Computed values

Rh2Te3 in R-3c, (01-12) face by RPBE (remark: on (01−12), next to Rh and Te) → barrier to splitting gaseous H2 in RPBE 1.30 eV, transition-state energy for splitting H2 in RPBE 1.30 eV, energy of H2's fragments side by side in RPBE 0.77 eV
Mg6Cd2Ti4O7 in P-3m1, (0001) face by RPBE (remark: on (0001), next to Cd) → barrier to splitting gaseous H2 in RPBE 1.61 eV, transition-state energy for splitting H2 in RPBE 1.61 eV, energy of H2's fragments side by side in RPBE 0.73 eV